First-principles data

* NbTaV2O8 [Pm]: SevenNet-0 (machine-learned potential) (remark: doubtful: the cell and its end members may not have kept one structure) formation energy referenced to the P2/m phases of NbV₃O₈ and NbTa₃O₈ -122.5 meV per atom